- Y-Ni-Sn compound Y2Ni4Sn3 in Cmce: r2SCAN free-carrier plasma frequency 2.95 eV, r.m.s. Fermi speed 3.53 ×10⁵ m/s, bulk resistivity × electron mean free path 21.5 ×10⁻¹⁶ Ω m², lowest Drude plasma frequency 2.81 eV, largest principal value of ω_p 3.11 eV, ρλ product along the best axis 20.1 ×10⁻¹⁶ Ω m²